Calculated properties

PBEsol run on RuCo3Ag in R3m, at 2 GPa finished: net spin moment = 0.93 μB/atom
r2SCAN run on Fe5Ga in C2/m, in the ferromagnetic phase finished: net spin moment = 2.10 μB/atom
PBEsol run on Cr2Cu3Ge in P6_3/mmc (remark: not the ground state) finished: net spin moment = 1.17 μB/atom
LAK run on VPtAl in P6_3/mmc finished: net spin moment = 0.78 μB/atom
TM run on RaCr2Bi2 in I4/mmm, at 1 GPa finished: net spin moment = 0.00 μB/atom
r2SCAN run on CrSn4C5 in P3m1 finished: net spin moment = 0.20 μB/atom
LDA run on PbReF6 in R-3 finished: net spin moment = 0.38 μB/atom
r2SCAN+rVV10 run on MnTe in P4/nmm, on the lattice of CoTe finished: net spin moment = 1.52 μB/atom
PBEsol run on WCo6 in I4/mmm finished: net spin moment = 1.21 μB/atom
r2SCAN run on MoCo5 in Cmmm finished: net spin moment = 1.13 μB/atom
WC run on C15 EuRh2 finished: net spin moment = 2.11 μB/atom
LDA run on Co2AuSn in P4/mmm, +1% isotropic strain within the (100) plane finished: net spin moment = 0.28 μB/atom
LDA run on Mn4C2PSe in P-6m2 finished: net spin moment = 1.12 μB/atom
PBEsol run on V3FeAl2C2 in P3m1 finished: net spin moment = 0.22 μB/atom
r2SCAN run on Fe14CoPb in Cmmm finished: net spin moment = 2.38 μB/atom
HSE06 run on CoPt3Fe4 in C2/m finished: net spin moment = 1.99 μB/atom
LDA run on FeCuGa2 in P4/mmm, +2.4% uniaxial strain along [001], other dimensions held (remark: doubtful: it relaxed to a cell whose proportions differ from the given one's by over 8%) finished: net spin moment = 0.20 μB/atom
LDA run on RuAgF6 in P-31c, at 10 GPa finished: net spin moment = 0.38 μB/atom
PBEsol run on VCu8 in I4/mmm, constrained to the VRh8 lattice finished: net spin moment = 0.32 μB/atom
LDA run on RuFe2AlC in P4/mmm, spin-parallel state finished: net spin moment = 0.27 μB/atom
LDA run on CaCoNiSi2 in I-4m2, constrained to the CaCoNiGe2 lattice finished: net spin moment = 0.00 μB/atom
HSE06 run on Sc3FeO6 in R-3 (remark: not the ground state) finished: net spin moment = 0.50 μB/atom
PBEsol+SOC run on KReBr6 in R-3 finished: net spin moment = 0.23 μB/atom
PBEsol run on Fe14CoCd in Cmmm, +1.2% isotropic strain within the (001) plane finished: net spin moment = 2.13 μB/atom
r2SCAN run on Ni4AgCu in Amm2 finished: net spin moment = 0.40 μB/atom
PBEsol run on NiZrO3 in R-3, constrained to the NiTiO3 lattice finished: net spin moment = 0.40 μB/atom
r2SCAN run on RuMn2Al3 in P4/mmm finished: net spin moment = 1.04 μB/atom
PBEsol run on CrNi3 in Pmmn finished: net spin moment = 0.04 μB/atom
SCAN+rVV10 run on TiFeSi in P63/mmc, on the lattice of TiFeGe (remark: doubtful) finished: net spin moment = 0.21 μB/atom
r2SCAN run on BaEu2Cu6Al3 in C2/m, +2.4% isotropic strain within the (010) plane finished: net spin moment = 1.22 μB/atom
r2SCAN run on YMn2B6 in Immm finished: net spin moment = 0.39 μB/atom
PBEsol run on Ta4RuCo7 in P2/m finished: net spin moment = 0.17 μB/atom